Calculated properties

At the r²SCAN level, OsPaP (No. 164) shows a net moment of 0.0 μB/atom.